First-principles data

Calculations on the (100) surface of Sc4FeCo3 (I4/mmm) (8.7 Å film) with r²SCAN+rVV10 (remark: doubtful) yield a spin polarisation near the Fermi level of -28.87 %.
With r2SCAN meta-GGA, we obtain for a Gd dopant on an In site in AuIn$_2$ (Fm$\bar{3}$m) (1 in 16) a spin polarisation near the Fermi level of 1.78 %, a net spin moment of the cell of 7.52 μB and a largest spin moment on one atom of 7.168 μB.
Calculations on a neutral V-on-Nb antisite (site 2 of 2) in Nb2WVS8 (Pmm2) (24-atom cell) with HSE06+D3(BJ) yield a spin polarisation near the Fermi level of -29.95 % and a largest spin moment on one atom of 1.542 μB.
With HSE06 hybrid DFT, we obtain for the (100) face of Fe$_4$Pt$_2$Pd$_3$ (C2/m) (16.0 Å film) (remark: doubtful) a spin polarisation near the Fermi level of -30.57 %.